Calculated properties

Within rev-vdW-DF2, rhombohedral Bi3Se4 (R-3m) (-2% equibiaxial strain in (0001)) is found to have a N(E) within ~0.2 eV of E_F of 0.461 states/eV per atom, a total energy per atom referenced to zero strain of 4.542 meV per atom and a ⟨σ_∥⟩ (tension positive) of -1.119 GPa.
La3BiSe2 (P-3m1) (at 1.5 GPa) was studied in r²SCAN, where its relative volume change equals -2.208 %.
Within r2SCAN0, SrZrO3 (Cmcm) (+5.4% shear strain between [100] and [001]) is found to have a calculated lowest direct band-gap energy E_dir of 6.151 eV.
Within r²SCAN, monoclinic CoPtIr2Ge2Si6 (Pm) (-3% (001) biaxial strain, out-of-plane dimension fixed) (remark: doubtful) is found to have a total energy per atom referenced to zero strain of 34.11 meV per atom.
NaBiTi2O6 (C2/c) was studied in AM05, where its hole conductivity effective mass (directional harmonic mean) equals 3.528 mₑ.
InGa4P3Sb2 (Imm2) (+0.8% uniaxial strain along [001]) was studied in N12, where its total energy per atom referenced to zero strain equals 0.320 meV per atom and its uniaxial stress (tension positive) equals 0.611 GPa.
Within HSE06+D3, monoclinic C6Br4O6Ru2 (C2/m) (sheared by +1.2% between the [100] and [010] axes) (remark: doubtful) is found to have a hole conductivity effective mass (directional harmonic mean) of 5.053 mₑ.
Within HSE, tetragonal Ag3YGa2Se6 (I-4) is found to have a formation enthalpy of -0.79 eV per atom.
Within GGA-PBEsol, tetragonal Na5Co2S4Br (I4mm) is found to have a maximum atom-resolved spin moment of 1.742 μ_B.
Within GGA-PBEsol, tetragonal Ba2MnZn2As2O2 (I4/mmm) (ferromagnetic) is found to have a magnetic moment of 0.52 μB per atom.
hexagonal LaSH (P-6m2) (P = 6 GPa) was studied in r²SCAN, where its conduction-band effective mass equals 0.39 mₑ.
MoVS2Se2 (P-6m2) was studied in GGA-PBEsol (remark: doubtful: it includes the strain energy of another functional's geometry), where its formation enthalpy equals -0.83 eV per atom.
Within r2SCAN+D4, monoclinic SbTeSe3 (P21/m) (P = 6 GPa) is found to have a reflectance R at λ = 589 nm of 53.99 %, a n at 589 nm of 4.649, an extinction coefficient k at 589 nm of 2.917, a n at 193 nm of 0.980 and an extinction coefficient k at 193 nm of 1.855.
Within SevenNet-0 (machine-learned potential), SrNi2Ga2 (I4/mmm) is found to have a mean atomic volume of 18.8 Å³ per atom.
Ba3Fe3Si2TaO14 (P321) (spins 120° order) was studied in LC-ωPBE, where its calculated lowest direct band-gap energy E_dir equals 9.712 eV, its maximum atom-resolved spin moment equals 4.154 μ_B and its total energy with respect to the ferromagnetically initialised state equals -21.39 meV per Fe atom.
Within LDA, orthorhombic Mn3PtPdNi7 (Pmmm) (P = 1.5 GPa) is found to have a N(E) within ~0.4 eV of E_F of 1.217 states/eV per atom, a spin polarization near E_F of 22.63 % and a maximum atom-resolved spin moment of 3.065 μ_B.
Within TPSS, Y5InN6 (P2/m) is found to have a hole conductivity effective mass (directional harmonic mean) of 0.415 mₑ.
Within rVV10, PtTa2Te5Se (Cm) is found to have a mean atomic volume of 27.7 Å³ per atom.
rhombohedral Hf2VNi3 (R-3m) was studied in PET-OMat-S (machine-learned potential), where its Hill shear modulus equals 66.15 GPa, its Hill Young's modulus E_H equals 173.8 GPa, its c11 equals 264.2 GPa, its c12 equals 86.25 GPa, its c13 equals 110.2 GPa and its c33 equals 258.7 GPa.
NiAu7 (I4/mmm) was studied in r²SCAN, where its calculated band gap equals 0.00 eV.
AgMg5 (I4/mcm) was studied in PET-MAD-S 1.6 (machine-learned potential), where its Hill shear modulus equals 8.90 GPa, its Hill Young's modulus E_H equals 24.87 GPa, its c11 equals 47.53 GPa, its c12 equals 45.81 GPa, its c13 equals 26.13 GPa and its c33 equals 73.11 GPa.
Within LDA, monoclinic Cd3Y4Fe2 (P2/m) is found to have a calculated band gap of 0.00 eV.
Within HSE, monoclinic Ba2UP2O10 (C2/m) (+2.25% (100) biaxial strain, out-of-plane dimension fixed) is found to have a calculated band gap of 4.31 eV.
monoclinic Al4Te3O3 (Cm) was studied in MACE-MPA-0 (machine-learned potential), where its Hill shear modulus equals 19.96 GPa, its Hill Young's modulus E_H equals 52.77 GPa, its Hill-averaged Poisson ratio equals 0.322, its aggregate compressional wave velocity V_P equals 4.332 km/s, its polycrystalline shear wave velocity equals 2.220 km/s and its elastic Debye temperature θ_D equals 263.9 K.
wurtzite CdS (P63mc) (+1% biaxial strain in the (10-10) plane) was studied in HSE06@PBE, where its calculated lowest direct band-gap energy E_dir equals 2.045 eV. In experiments on unstrained CdS (P63mc), the band gap is 2.4 eV (295 K).
Within GGA-PBEsol, Ag2In4BiSbS4 (C222) is found to have a formation enthalpy of -0.21 eV per atom.
Within PET-OMat-S (machine-learned potential), hexagonal URuGa (P-62m) ([0001] axis strained by +2.25%, remaining dimensions unchanged) is found to have a total energy per atom referenced to zero strain of 6.416 meV per atom and a uniaxial stress (tension positive) of 4.952 GPa.
Within r²SCAN, tetragonal Y2Co5P2 (P4/mmm) (+3% equibiaxial strain in (001)) is found to have a magnetic moment of 0.37 μB per atom.
antiperovskite Ba3SnO (Pm-3m) (+2.4% equibiaxial strain in (110)) was studied in mBEEF, where its total energy per atom referenced to zero strain equals 8.319 meV per atom and its ⟨σ_∥⟩ (tension positive) equals 1.831 GPa.
tetragonal Ir2CoAl4 (P4/mmm) was studied in GGA-PBEsol, where its incompressibility equals 179 GPa.
trigonal ordered Hf0.5Zr0.5Cr2 (P-3m1) was studied in HISS, where its calculated band gap equals 0.00 eV.
orthorhombic Na2SeO4 (Cmcm) (+1.5% uniaxial deformation along [010]) was studied in r²SCAN, where its largest O–ligand distance in the first coordination shell equals 1.664 Å and its average transverse strain equals -0.311 %.